clean Ru(0001) surface, tetrakis(dimethylamido)hafnium adsorbed on a full inhibitor layer of benzaldehyde (bound by benzaldehyde → C7H5O* + ½ H2; 2.5 per nm²), less one molecule per cell,, A = 1.57 nm² per cell | optB88-vdW//r²SCAN+rVV10 (remark: not checked against measurements; the inhibitors move aside, over an unknown barrier) | non-dissociative adsorption energy (negative if bound): -1.01 eV